* costibite cobalt antimony sulfide, neutral S-on-Sb antisite (SSb), 24-atom cell, chemical potentials of the pure elements: SevenNet-0 (machine-learned potential) defect formation energy 0.14 eV
* SnGeSi<sub>2</sub>O<sub>8</sub> [C2/m, no. 12], neutral missing O atom (VO) (next to 1 Ge, 1 Si and 1 Sn), 36-atom cell, chemical potentials of the pure elements: r2SCAN (remark: doubtful: it includes the strain energy of another functional's geometry) defect formation energy 4.35 eV
* PdPtSbBi [P3m1, no. 156], neutral missing Sb atom (VSb), 36-atom cell, chemical potentials of the pure elements: PBE defect formation energy 1.49 eV
* Ir4ZnAlB4 [C2/m], neutral H interstitial, 30-atom cell, from the pure elements: PW91 (remark: doubtful: it includes the strain energy of another functional's geometry) defect formation energy 1.08 eV
* AlInO<sub>3</sub> [P6<sub>3</sub>/mmc, no. 194], neutral missing In atom (VIn), 30-atom cell, chemical potentials of the pure elements: LDA (remark: doubtful: it includes the strain energy of another functional's geometry) defect formation energy 9.38 eV
* lithium arsenate [Pmn2<sub>1</sub>, no. 31], neutral missing O atom (VO) (site 3 of 3), 32-atom cell, chemical potentials of the pure elements: PBE (remark: doubtful: it includes the strain energy of another functional's geometry) defect formation energy 2.99 eV
* AlGaPAs [Pmm2, no. 25], neutral interstitial O (O<sub>i</sub>), 32-atom cell, chemical potentials of the pure elements: r2SCAN (remark: doubtful: it includes the strain energy of another functional's geometry) defect formation energy -2.11 eV
* MoWN<sub>2</sub> [P3m1, no. 156], neutral interstitial B (B<sub>i</sub>), 36-atom cell, chemical potentials of the pure elements: PBE defect formation energy 0.05 eV
* Ta<sub>2</sub>SrBaO<sub>6</sub> [P4/mmm, no. 123], neutral missing Ta atom (VTa), 30-atom cell, chemical potentials of the pure elements: r2SCAN defect formation energy 0.32 eV
* SeS [P2], neutral O interstitial, 24-atom cell, Se-rich: PBE+D3(BJ) defect formation energy -0.65 eV
* ZrYCl<sub>2</sub>, neutral missing Cl atom (VCl) (next to 3 Y) in a sheet, 36-atom cell, chemical potentials of the pure elements: r2SCAN (remark: doubtful: it includes the strain energy of another functional's geometry) defect formation energy 3.73 eV
* TaWC [P3m1], neutral W-on-Ta antisite, 27-atom cell, from the pure elements: PET-OMat-S (machine-learned potential) defect formation energy 1.00 eV
* lithium [R-3m, no. 166], neutral native Li interstitial (Li<sub>i</sub>), in-plane strain: +2% biaxial, plane: (111), cell size: 36 atoms, μ<sub>i</sub> = μ<sub>i</sub>(pure element): SCAN (remark: doubtful: it includes the strain energy of another functional's geometry) defect formation energy 0.70 eV
* Ga3AlAs4 [R3m], neutral Al vacancy, 32-atom cell, from the pure elements: PET-OMat-S (machine-learned potential) defect formation energy 3.37 eV
* Al<sub>2</sub>GaPAs<sub>2</sub> [P3m1, no. 156], neutral missing Al atom (VAl) (next to 1 As and 3 P), 24-atom cell, chemical potentials of the pure elements: PBEsol (remark: doubtful) defect formation energy 4.35 eV
* AlIn<sub>5</sub>N<sub>6</sub> [P3m1, no. 156], neutral missing N atom (VN) (site 1 of 6), 36-atom cell, chemical potentials of the pure elements: LAK (remark: doubtful: it includes the strain energy of another functional's geometry) defect formation energy 2.10 eV
* Hf4Al2CN [P-3m1], neutral Hf vacancy (next to 3 C), 32-atom cell, from the pure elements: PBEsol defect formation energy 5.89 eV
* IrRu [P-6m2, no. 187], neutral Ru-on-Ir antisite (RuIr), iridium-rich, 36 atoms/cell: PBEsol defect formation energy -0.09 eV
* Hg<sub>3</sub>SeTe<sub>2</sub> [P3m1, no. 156], neutral Hg-on-Te antisite (HgTe) (site 2 of 2), 24-atom cell, chemical potentials of the pure elements: PBE+D3(BJ) defect formation energy 2.38 eV
* cadmium telluride [P3m1, no. 156], neutral Cd-on-Te antisite (CdTe), cadmium-rich, 36 atoms/cell: revPBE+D3(BJ) (remark: doubtful: it includes the strain energy of another functional's geometry) defect formation energy 2.63 eV
* B2 RuTi [Pm-3m, no. 221], neutral missing Ti atom (VTi), titanium-rich, 32 atoms/cell: r2SCAN defect formation energy 4.17 eV
* MoNbCN [P3m1, no. 156], neutral missing C atom (VC), 36-atom cell, chemical potentials of the pure elements: MACE-MPA-0 (machine-learned potential) defect formation energy -0.13 eV
* MoNbSe<sub>4</sub> [P-6m2, no. 187], neutral missing Nb atom (VNb), 24-atom cell, chemical potentials of the pure elements: PBE+D3(BJ) defect formation energy 4.26 eV
* Heusler GaMnCo<sub>2</sub>, neutral Co-on-Ga antisite (CoGa), 32-atom cell, chemical potentials of the pure elements: PBEsol defect formation energy 1.40 eV